- aluminum diffusion in bulk body-centered cubic molybdenum: r2SCAN (remark: this method missed its lab check) energy of substitutional Al above the most favourable Al configuration there 0.00 eV, energy of the Al–vacancy pair on the Mo lattice sites above the Al ground-state configuration there 2.97 eV